First-principles data

r2SCAN meta-GGA predicts that monoclinic Hf2Zr2S5Se3 (space group Cm) has a hole mass (harmonic mean over directions) of 0.463 m_e.

DFT-LDA gives a (110) film of InSb (about 14 Å thick) a calculated smallest direct gap of 0.500 eV.

DFT (PBE) gives the (100) surface of In5As3Sb2 (space group Imm2) (9.0 Å film) an ionization potential of 4.75 eV.

PET-OMat-S (machine-learned potential) gives cubic ordered In0.25Ga0.75Sb (space group P-43m) a shear modulus (Hill average) of 24.74 GPa, a Young's modulus (Hill average) of 62.14 GPa, a highest zone-centre vibration of the computed cell of 200.1 cm⁻¹, an energy of mixing from InSb and GaSb in the F-43m structure of 12.33 meV/atom, a Poisson's ratio (Hill average) of 0.256 and a Vickers hardness (empirical estimate) of 3.736 GPa.